A Cl-for-Se substitution (site 2 of 4) in Ta<sub>2</sub>WMoSe<sub>8</sub> in No. 187 (1 out of 32) was studied in r2SCAN+D3(BJ), where its length of lattice vector a equals 3.372 Å, its unit cell dimension c equals 25.71 Å, its average bond length at the dopant site (3 nearest neighbors) equals 2.499 Å and its lattice volume change on a per-atom basis equals -1.021 %.
Within r2SCAN meta-GGA, a Ru-for-Ir substitution in Ir<sub>2</sub>CoGa<sub>4</sub> in No. 166 (1 out of 8) is found to have a length of lattice vector a of 4.188 Å, a unit cell dimension c of 20.03 Å, an average bond length at the dopant site (11 nearest neighbors) of 2.631 Å and a lattice volume change on a per-atom basis of -0.190 %.
A Ca-for-Ba substitution (6-fold site) in palmierite-type Ba<sub>3</sub>Nb<sub>2</sub>O<sub>8</sub> in No. 166 (1 out of 12) was studied in r2SCAN meta-GGA, where its length of lattice vector a equals 6.054 Å, its unit cell dimension c equals 21.09 Å, its average bond length at the dopant site (6 nearest neighbors) equals 2.475 Å and its lattice volume change on a per-atom basis equals -1.529 %.
A Co-for-Fe substitution (8-fold site) in Fe<sub>3</sub>Ni in No. 10 (with 4.17% cobalt) was studied in r2SCAN meta-GGA, where its length of lattice vector a equals 2.465 Å, its length of lattice vector b equals 4.022 Å, its unit cell dimension c equals 4.714 Å, its average bond length at the dopant site (8 nearest neighbors) equals 2.449 Å and its lattice volume change on a per-atom basis equals -0.011 %.
Within r2SCAN meta-GGA, a Cd-for-Ta substitution in A15 Ta<sub>3</sub>Sn (1 out of 24) is found to have a length of lattice vector a of 5.301 Å, an average bond length at the dopant site (14 nearest neighbors) of 3.132 Å and a lattice volume change on a per-atom basis of 0.477 %.
Within r2SCAN meta-GGA, InGa<sub>4</sub>P<sub>5</sub> in No. 160 is found to have a length of lattice vector a of 3.915 Å and a unit cell dimension c of 48.12 Å.
Hf<sub>3</sub>Zr<sub>3</sub>NbN<sub>8</sub> in No. 166 was studied in r2SCAN meta-GGA, where its length of lattice vector a equals 6.372 Å and its unit cell dimension c equals 15.67 Å.
YTi<sub>2</sub>Ir<sub>2</sub> in No. 139 was studied in r2SCAN meta-GGA, where its length of lattice vector a equals 4.231 Å, its unit cell dimension c equals 10.72 Å, its ρ<sub>calc</sub> equals 9.851 g/cm^3, its mean nearest-neighbor separation equals 2.680 Å and its shortest interatomic distance equals 2.536 Å.
Within r2SCAN meta-GGA, a Ge-for-As substitution (next to 2 Al and 2 Ga) in Ga<sub>3</sub>AlAs<sub>2</sub>Sb<sub>2</sub> in No. 38 (with 12.5% germanium) is found to have a length of lattice vector a of 4.179 Å, a length of lattice vector b of 8.361 Å, a unit cell dimension c of 11.83 Å, an average bond length at the dopant site (4 nearest neighbors) of 2.457 Å and a lattice volume change on a per-atom basis of 0.084 %.
Cu<sub>4</sub>Ga<sub>3</sub>AlSe<sub>8</sub> in No. 1 was studied in r2SCAN meta-GGA, where its length of lattice vector a equals 5.605 Å, its length of lattice vector b equals 6.813 Å and its unit cell dimension c equals 10.45 Å.
Within DFT (PBEsol), Pd substituting for Fe in Co2FeSi in Fm-3m (1 in 8) is found to have a length of lattice vector a of 5.567 Å, an average bond length at the dopant site (8 nearest neighbors) of 2.526 Å and a lattice volume change on a per-atom basis of 1.050 %.
Within DFT (PBEsol), an In-for-Ge substitution in GeTe<sub>2</sub> in No. 122 (with 25% indium) is found to have a length of lattice vector a of 5.755 Å, a unit cell dimension c of 11.56 Å, an average bond length at the dopant site (4 nearest neighbors) of 2.791 Å and a lattice volume change on a per-atom basis of 0.132 %.